the Ni2Ge(11-20) surface in P6_3/mmc (4.0 Å thin film) was studied in DFT-PBE (remark: doubtful: it includes the strain energy of another functional's geometry), where its specific surface energy equals 1.22 J m⁻².
Within DFT-PBE, the fcc Cu(111) surface (4.2 Å thin film) is found to have a specific surface energy of 1.26 J m⁻². In experiments on Cu (Fm-3m), the mean surface energy is 1.78 J/m².
the Fe3Co(010) surface in Cmmm (4.0 Å thin film) was studied in DFT-PBEsol (remark: doubtful: it includes the strain energy of another functional's geometry), where its specific surface energy equals 2.68 J m⁻².
the TiNbCN(11-20) surface in R3m (9.3 Å thin film) was studied in DFT-PBE, where its specific surface energy equals 2.74 J m⁻².